DFT results

BaBi(BF₄)F₆ (Pnma) by r2SCAN+SOC => valence spin splitting 0.00 meV, valence spin splitting coefficient α 0.00 eV Å, conduction spin splitting 0.00 meV, conduction spin splitting coefficient α 0.00 eV Å
Ga2GeO5 (Cmcm) by r2SCAN+SOC => valence spin splitting 0.00 meV, valence spin splitting coefficient α 0.00 eV Å, conduction spin splitting 0.00 meV, conduction spin splitting coefficient α 0.00 eV Å
Zn₄P₆N₁₂Te (I-43m) by r2SCAN+SOC => valence spin splitting 0.00 meV, conduction spin splitting 0.00 meV
Rb₅KCl₆ (C2/m) by r2SCAN+SOC => valence spin splitting 0.00 meV, valence spin splitting coefficient α 0.00 eV Å, conduction spin splitting 0.00 meV, conduction spin splitting coefficient α 0.00 eV Å
C₁₃H₁₇BrO₃ (P2₁) by r2SCAN+SOC => valence spin splitting 0.00 meV, conduction spin splitting 1 meV
CdAt (P-3m1) by r2SCAN+SOC => valence spin splitting 0.00 meV, valence spin splitting coefficient α 0.00 eV Å, conduction spin splitting 0.00 meV, conduction spin splitting coefficient α 0.00 eV Å
C₁₄H₁₄Cl₂N₄Zn (P2₁) by r2SCAN+SOC => valence spin splitting 3 meV, conduction spin splitting 0.00 meV
WMo₂Te₂Se₄ (P3m1) by r2SCAN+SOC => valence spin splitting 190 meV, conduction spin splitting 19 meV
AgAl(SO₄)₂ (C2/m) by r2SCAN+SOC => valence spin splitting 0.00 meV, valence spin splitting coefficient α 0.00 eV Å, conduction spin splitting 0.00 meV, conduction spin splitting coefficient α 0.00 eV Å
K₂YGaCl₆ (R3) by r2SCAN+SOC => valence spin splitting 0.00 meV, conduction spin splitting 8 meV, conduction spin splitting coefficient α 0.11 eV Å
NaBa₃TaO₆ (R-3c) by r2SCAN+SOC => valence spin splitting 0.00 meV, valence spin splitting coefficient α 0.00 eV Å, conduction spin splitting 0.00 meV, conduction spin splitting coefficient α 0.00 eV Å
Sr₂MgP₂ (Cmc2₁) by r2SCAN+SOC => valence spin splitting 0.00 meV, valence spin splitting coefficient α 0.22 eV Å, conduction spin splitting 0.00 meV